According to optPBE-vdW, Re substituting for Pd (site 1 of 2) in D022 NbPd3 (site fraction 1/27) has a DOS within ~0.4 eV of EF of 0.577 states/eV per atom.